At the HSE06 at r2SCAN's lattice level, the Si_Hf–W_Hf complex in monoclinic hafnium(IV) oxide (P2_1/c, No. 14) (charge +2, C1 symmetry) shows an average distance between the defect Si atom and 3 neighboring O atoms of 1.658 angstrom.

At the HSE06 at r2SCAN's lattice level, the F_O–Si_Zr complex in baddeleyite (zirconium(IV) oxide) (charge -1, at a 4-fold site of O, C1 symmetry) shows an average distance between the defect Si atom and 3 neighboring O atoms of 1.769 angstrom and an average distance between the defect F atom and 2 neighboring Zr atoms of 2.191 angstrom.